Calculated properties

formula  space group  functional  remark  total magnetic moment per atom [Bohr magnetons per atom]
Sn2Ni4Sm  I4/mcm  r²SCAN  4f moments left out  0.00